With HSE, we obtain for a Sn_{Zn} center (14-fold site) in Zn3Cu2Nb (space group P4/mmm) (1-in-12 replacement) a DOS within ~0.4 eV of EF of 0.281 states/eV per atom. Calculations on UFeSi (space group Pnma) with DFT-LDA yield a DOS within ~0.4 eV of EF of 1.616 states/eV per atom. Calculations on AlZnPd4Zr2 (space group P-3m1) with HSE yield a DOS within ~0.4 eV of EF of 0.480 states/eV per atom. With DFT-LDA, we obtain for a neutral Ni vacancy in LiNi2P2 (space group I4/mmm) (25-atom cell) a DOS within ~0.4 eV of EF of 0.512 states/eV per atom. With TM, we obtain for an Au_{Rh} center in RhTi2 (space group I4/mmm) (1-in-9 replacement) a DOS within ~0.4 eV of EF of 0.640 states/eV per atom. Calculations on an Au_{Cu} center in RhCuLi2O4 (space group P2/m) (1-in-4 replacement) with optB86b-vdW yield a DOS within ~0.4 eV of EF of 0.438 states/eV per atom, a degree of spin polarisation around EF of -13.94 %, a net magnetic moment of the simulation cell (spin only) of 3.855 μB and a largest local spin magnetic moment μ_spin of 0.513 μB. Calculations on a V_{N}^0 center (next to 3 Mg, 2 Ta and 1 Ti) in TiTa3Mg4N8 (space group R-3m) (32 atoms/cell) with HSE yield a DOS within ~0.4 eV of EF of 0.213 states/eV per atom. With revTPSS, we obtain for Cr2Pd9Sb (space group P4/mmm) a DOS within ~0.4 eV of EF of 0.963 states/eV per atom, a degree of spin polarisation around EF of 45.24 % and a largest local spin magnetic moment μ_spin of 3.115 μB. With HSE, we obtain for a Si_{Ge} center in TaGe2 (space group P3212) (1-in-18 replacement) a DOS within ~0.4 eV of EF of 0.266 states/eV per atom. With LDA (VWN), we obtain for RhPd3 (space group Pm-3m) a DOS within ~0.4 eV of EF of 1.690 states/eV per atom. With r2SCAN+D3(BJ), we obtain for V2TaMoS8 (space group P-6m2) a DOS within ~0.4 eV of EF of 0.264 states/eV per atom, a degree of spin polarisation around EF of -32.39 % and a largest local spin magnetic moment μ_spin of 0.982 μB. With N12, we obtain for a C_{i}^0 center in Al3Ru4B2 (space group P4/mmm) (36 atoms/cell) a DOS within ~0.4 eV of EF of 0.304 states/eV per atom. With r²SCAN, we obtain for NaCl-type HfC a DOS within ~0.4 eV of EF of 0.126 states/eV per atom. Calculations on a V_{Sn}^0 center in SnNiSrGe2 (space group I4mm) (25 atoms/cell) with GGA-PBEsol yield a DOS within ~0.4 eV of EF of 0.391 states/eV per atom. With r²SCAN, we obtain for Al5Ru6P (space group Immm) a DOS within ~0.4 eV of EF of 0.546 states/eV per atom. With r²SCAN, we obtain for a Cd_{Mg} center (next to 4 Ir, 4 Mg and 3 Si) in ZnIr2Mg3Si2 (space group P3m1) (1-in-12 replacement) a DOS within ~0.4 eV of EF of 0.231 states/eV per atom.